DFT results

formula & space group & case & method & remark & result & lab value \\
\hline
FeMnAl2 & P4/mmm & Va_Fe^{0} center, 32 atoms/cell & PBEsol & - & DOS near EF (about ±0.4 eV) 0.844 states/eV per atom; spin polarization near the Fermi level -46.92 %; total spin magnetic moment of the cell 19.47 μ_B; max. atomic spin moment ms 2.226 μ_B & - \\
LuYO4 & Cm & - & r2SCAN & - & formation energy from the elements -3.22 eV atom⁻¹ & - \\
MgY4Ga3 & P4/mmm & Va_Mg^{0} center, 32 atoms/cell & r2SCAN & - & DOS near EF (about ±0.4 eV) 0.543 states/eV per atom & - \\
WOBr2I2 & C2/m & Se_Br center, substituted fraction x = 1/10 & LDA & - & DOS near EF (about ±0.4 eV) 0.343 states/eV per atom & - \\
alpha-Ta2C & P-3m1 & Bi_Ta center, substituted fraction x = 1/18 & r2SCAN & - & substitution energy 5.67 eV & - \\
Zr2TiSn2Se10 & C2/m & - & evGW@r²SCAN & - & calculated widest gap in the density of states around EF 0.886 eV; calculated gap between the highest occupied and lowest unoccupied levels 0.886 eV & - \\
Sc2CuAl & P4/mmm & Va_Al^{0} center, 32-atom supercell, referenced to the pure elements & PBEsol & doubtful & formation energy 2.06 eV & - \\
PrAu2Si2 & I4/mmm & - & PBEsol & - & formation energy from the elements -0.65 eV atom⁻¹ & - \\
Hf3Pd5 & P4/mmm & (110) slab, 12.0 Å slab & HSE06 & - & DOS near EF (about ±0.2 eV) 0.390 states/eV per atom & - \\
HgSe & Cmc21 & - & PBEsol & - & lattice constant a 4.341 Å; b lattice parameter 7.505 Å; length of lattice vector c 7.088 Å; crystal density 8.041 g/cm^3; average nearest-neighbor distance 2.653 Å; Se–neighbour distance averaged over the 4 closest atoms 2.657 Å & HgSe (sphalerite, F-43m): density 8.25 g/cm³ \\
Y2SiSe & P4/mmm & Va_Y^{0} center (next to 2 Se and 4 Si), 32-atom supercell, referenced to the pure elements & optB88-vdW & doubtful: it includes the strain energy of another functional's geometry & formation energy 4.82 eV & - \\
V6CoRh & Pm-3 & - & BLYP & - & calculated band gap Eg 0.00 eV & - \\